DFT results

a-InGaZnO4 model prepared by cooling at 3 K/ps, In atom (neighbours O at 2.12, 2.12, 2.19 and 2.20 Å; H at 1.81 Å; nearest metal Zn at 3.21 Å; 1.81 Å from the defect) at an O vacancy holding two H (charge 0; as two H on metals; the missing O was bonded to 3 Ga; nearest metals Ga at 1.6 Å, Ga at 2.1 Å, Ga at 2.8 Å, Ga at 2.9 Å and Zn at 3.3 Å)
functional: LAK ΔSCF on r²SCAN geometries
remark: not checked against measurements; a learned potential made the glass; includes a lasting rearrangement of the glass
ΔBE(In 3d) relative to the In mean in the defect-free film: -0.19 eV